Computed values

formula  symmetry  case  method  result
triclinic AlZn3Sr3  P-1, triclinic  neutral Zn vacancy (next to 1 Al and 1 Zn), 28-atom supercell, elemental reference states  DFT-PBEsol  formation energy 0.72 eV
Y2AuSi2  P4/mbm  -  BLYP  density of states within about 0.2 eV of the Fermi level 0.559 states/eV per atom